DFT results

With transition-state theory on r²SCAN+rVV10 (no better than guessing on published processes), we obtain for the initial uptake of dicarbonyl(methylcyclopentadienyl)(nitrosyl)molybdenum after the inhibitor bis(dimethylamino)dimethylsilane (100 Pa; a full layer wherever it stays) on bare (100) face of TiN vs. amorphous Al2O3 with 7.2 OH per nm² (p_precursor = 10 Pa) (remark: this method missed its lab check on sticking probabilities; first steps on ideal surfaces, not a film's selectivity; one patch of a glass that a learned potential made; the limits are for a further step that takes 1 s or no time; the slab has a lower form; this approach missed its lab check on selectivity; uptake on TiN(100) is rough) a lower limit of log10 of the uptake rate on TiN(100) over that on Al2O3 (150 °C) of 21.5 and a upper limit of log10 of the uptake rate on TiN(100) over that on Al2O3 (150 °C) of 23.6.